First-principles data

The reaction [C2H3O2]* + Mo(NMe2)4 → NMe2* + [C2H3O2]Mo(NMe2)3 (Mo(NMe2)4 = tetrakis(dimethylamido)molybdenum) at a full inhibitor layer of acetic acid (bound by AcOH + OH* → C2H3O2* + H2O; 3.4 per nm²) on amorphous SiO2 with 4.1 OH per nm² (1.45 nm² cell, gas at 10 Pa) was studied in transition-state theory on rev-vdW-DF2//r2SCAN+rVV10 (remark: not checked against measurements; an unconfirmed saddle; one patch of a glass that a learned potential made; the slab has a lower form; with estimated vibrations), where its log10 of the net rate per site in s⁻¹ at 150 °C, for this reaction in the absence of competing ones equals -7.2, its log10 of the net rate per site in s⁻¹ at 250 °C, for this reaction in the absence of competing ones equals -6.7 and its log10 of the net rate per site in s⁻¹ at 350 °C, for this reaction in the absence of competing ones equals -6.4.